Calculated properties

Compound & System & Functional & Remark & Bond distance R(Br–Sn) [Å] & Height above the topmost non-hydrogen atom of the adsorbate-free surface [Å] \\
\hline
non-crystalline InGaZnO4 carrying 6.9 OH per nm² of surface & Br atom (in Br2HOSn; bonded to Sn; one of 2 alike) of the adsorbed product of the step O-SnBr3* + H2O → O-SnBr2(OH)* + HBr (earlier: SnBr4 binds at O-H and loses Br as HBr), coverage 0.86 × 10¹⁴ cm⁻² & r²SCAN+rVV10 & one small patch, and a learned potential made the glass; the surface is metastable, as it has a lower form; the product may have lower forms & 2.50 & 2.5 \\